Calculated properties

Sn2V2S3Se5 [#8], sheet, number of layers: 1 / r²SCAN+D3(BJ) / electronic density of states near the Fermi level (within about 0.2 eV): 0.269 states/eV per atom / DOS spin polarization near E_F: 56.55 % / maximum local spin moment: 1.228 Bohr magnetons
Cu5CoY6 [#71], (001) surface plane, 21.6 Å slab / DFT-r2SCAN / electronic density of states near the Fermi level (within about 0.2 eV): 0.737 states/eV per atom